{"compound": "the reaction SiIN(CH3)2* → SiN(CH3)2* + I* on Si/Ti-terminated C54-TiSi2(131) (axes a < b < c)", "method": "harmonic transition-state theory on r2SCAN+rVV10//rev-vdW-DF2", "remark": "the same calculation in rev-vdW-DF2 missed its lab check on barriers; a bond is so stretched that an adsorbate may be little more than its pieces", "log10(kf/s⁻¹) at 200 °C": 7.7, "log10(kf/s⁻¹) at 300 °C": 8.6, "log10(kf/s⁻¹) at 400 °C": 9.2}